DFT results

Task: estimate the r2SCAN+rVV10 shifted to the HSE06 gap result for Cs2Re2S5 (R-3c).
Answer: refractive index at long wavelengths 2.48, electronic permittivity 6.13, refractive index at 589 nm 2.71, birefringence at long wavelengths 0.031, birefringence at 589 nm 0.079 and onset of direct absorption at 1 per μm 1.90 eV

Task: estimate the r2SCAN result for La5Nb2O12 (C2/m).
Answer: hole mass (along b) 10 m_e

Q: What does r2SCAN+rVV10 give for KThBr5 (Cmcm)?
A: The nearest neighbours (Th–Br) is 2.84 Å and the nearest neighbours (K–Br) is 3.19 Å.

Q: What does r2SCAN give for V5Pd4Pt (P4/mmm)?
A: The electrons per atom (filled shells, V 3d) is 3.8, the band centre from the Fermi level (filled shells, V 3d) is -1.68 eV, the electrons per atom (filled shells, Pd 4d) is 9.2, the band centre from the Fermi level (filled shells, Pd 4d) is -3.84 eV, the electrons per atom (filled shells, Pt 5d) is 8.8 and the band centre from the Fermi level (filled shells, Pt 5d) is -4.38 eV.

Task: estimate the r2SCAN result for Ir5ZnGa4 (P4/mmm).
Answer: states at the Fermi level 0.15 per eV per atom

Q: What does r2SCAN give for Mg3ZrAu2 (Pmc21)?
A: The computed band gap is 0.0 eV.

Task: estimate the r2SCAN result for V2MnIr3 (Cmmm).
Answer: nearest neighbours (V–Ir) 2.64 Å and nearest neighbours (Mn–Ir) 2.65 Å

Q: What does r2SCAN+rVV10 give for Sr5Te4Se (I4/mmm)?
A: The energy above hull is 19 meV/atom, the cohesive energy is 4.33 eV/atom, the density is 4.77 g/cm³ and the formation energy with spin-orbit coupling is -2.084 eV/atom.

Q: What does r2SCAN give for LaRhPt (Imma)?
A: The mean Bader charge (La) is 1.44 e, the mean Bader charge (Rh) is -0.55 e and the mean Bader charge (Pt) is -0.89 e.

Task: estimate the r2SCAN result for Y(IO3)3 (P21/c).
Answer: bulk over shear modulus 1.13, longitudinal sound speed 3.42 km/s, transverse sound speed 2.18 km/s, mean sound speed 2.40 km/s, Debye temperature 288 K and minimum lattice thermal conductivity 0.70 W/(m K)

Task: estimate the r2SCAN result for La8NiRuRh2 (P2/m).
Answer: plasma frequency 2.51 eV, rms Fermi velocity 2.95 ×10⁵ m/s, resistivity times mean free path 24.7 ×10⁻¹⁶ Ω m², lowest plasma frequency 2.47 eV, highest plasma frequency 2.56 eV and resistivity times mean free path along best axis 23.6 ×10⁻¹⁶ Ω m²

Q: What does r2SCAN give for W2Mn2Fe2GaAl (P-4m2)?
A: The mean Bader charge (W) is -0.17 e, the mean Bader charge (Mn) is -0.14 e, the mean Bader charge (Fe) is -0.35 e, the mean Bader charge (Ga) is -0.07 e and the mean Bader charge (Al) is 1.39 e.

Task: estimate the HSE06 result for Na2Pb2US6 (C2/m).
Answer: computed band gap 1.9 eV

Task: estimate the r2SCAN+rVV10 result for Tl4UPu3S8 (R-3m).
Answer: magnetic moment 1.1 μB per atom

Task: estimate the r2SCAN result for LaIr3Al2 (P6/mmm).
Answer: colour CIELAB (L*) 81, colour CIELAB (a*) -2, colour CIELAB (b*) 4 and colour CIELAB (C*) 4

Q: What does r2SCAN+U give for SrPaMo2O8 (I-4)?
A: The electron density of states mass is 8.8 m_e, the effective density of conduction states at 300 K is 6.5e+20 per cm³, the distance to the next conduction band of its spin is 0.23 eV, the distance to the conduction bottom of the other spin is 0.33 eV, the hole mass is 5.1 m_e and the hole density of states mass is 8.3 m_e.